Computed values

Calculations on the gas-phase dissociative ionization e⁻ + ScH(NHMe)2 → ScH(NHMe) + NHMe⁺ (rearranged) + 2 e⁻ with CCSD(T)//ωB97X-D3(BJ) (remark: not checked against measurements) yield a minimum energy thermochemically required for the reaction at 0 K of 10.20 eV.